Computed values

Hf2FeTe (P63/mmc) by DFT-r2SCAN (remark: the magnetic order is undecided) => magnetic moment 0.0 μB per atom
ScReB2 (Pnma) by DFT-PBE => magnetic moment 0.0 μB per atom
bismuth oxide iodate (BiO(IO₃)) (Pca2₁) by r²SCAN+rVV10 => magnetic moment 0.0 μB per atom
TlAcSe₂ (R3̄m) by DFT-r2SCAN => magnetic moment 0.0 μB per atom
NbTc₂Sb (Fm3̄m) by DFT-r2SCAN => magnetic moment 0.0 μB per atom
SrNiSb (P6₃/mmc) by DFT-r2SCAN => magnetic moment 0.1 μB per atom
Rb₄BeP₂ (R3̄m) by r²SCAN+rVV10 => magnetic moment 0.0 μB per atom
Na₃VTe₄ (I4̄3m) by r²SCAN+rVV10 => magnetic moment 0.0 μB per atom
ordered CsK₀.₅Li₁.₅Sb (R3m) by DFT-r2SCAN => magnetic moment 0.0 μB per atom
L12 yttrium trialuminide by BEEF-vdW => magnetic moment 0.0 μB per atom
CdSn5Te6 (P3m1) by r²SCAN+rVV10 => magnetic moment 0.0 μB per atom
CaMgTa₂O₆ (R3) by DFT-r2SCAN => magnetic moment 0.2 μB per atom
cesium iodate (CsIO₃) (Pmn2₁) by r²SCAN+rVV10 => magnetic moment 0.0 μB per atom
Li2SnSiS4 (I-42m) by r²SCAN+rVV10 => magnetic moment 0.0 μB per atom
TbNi2Pb (Fm-3m) by DFT-r2SCAN (remark: 4f moments left out) => magnetic moment 0.0 μB per atom
Li₂CuUO₄ (I4/mmm) by r²SCAN+U => magnetic moment 0.0 μB per atom